DFT results

HSE predicts that an yttrium substitutional on aluminum next to a lanthanum substitutional on aluminum (Y_Al–La_Al) in α-Al₂O₃ [R-3c] (ground-state structure at each charge state q) (remark: not checked against measurements) has a lowest eigenvalue of the elastic dipole tensor in charge state 0 (positive for lattice expansion) of 29.8 eV, an intermediate eigenvalue of the elastic dipole tensor in charge state 0 (positive for lattice expansion) of 57.5 eV and a largest principal value of the elastic dipole tensor in charge state 0 (positive for lattice expansion) of 60.4 eV. HSE gives Be on Si's site next to P on Si's site in 4H-SiC [P63mc] (in its lowest form at each charge) (remark: not checked against measurements) a lowest of the three principal elastic dipole components, charge -1, Fermi level pinned to the VBM (positive = lattice dilation) of -7.2 eV, a middle of the three eigenvalues of the elastic dipole P, charge state q = -1, Fermi level pinned at the VBM, P > 0 for expansion of -6.5 eV and a P_max(q = -1, EF = E_VBM), largest eigenvalue of the elastic dipole tensor (positive = expansion) of -2.4 eV. HSE gives Ag on Zn's site next to F on O's site in wurtzite ZnO [P63mc] (in its lowest form at each charge) (remark: not checked against measurements) a lowest eigenvalue of the elastic dipole tensor in charge state 0 (positive for lattice expansion) of 9.8 eV, an intermediate eigenvalue of the elastic dipole tensor in charge state 0 (positive for lattice expansion) of 10.1 eV and a largest principal value of the elastic dipole tensor in charge state 0 (positive for lattice expansion) of 10.3 eV. HSEsol gives Ge on Ga's site next to Mg on Ga's site in beta-Ga2O3 [C2/m] (in its lowest form at each charge) (remark: not checked against measurements) a lowest eigenvalue of the elastic dipole tensor in charge state 0 (positive for lattice expansion) of 0.9 eV, an intermediate eigenvalue of the elastic dipole tensor in charge state 0 (positive for lattice expansion) of 1.9 eV and a largest principal value of the elastic dipole tensor in charge state 0 (positive for lattice expansion) of 3.0 eV.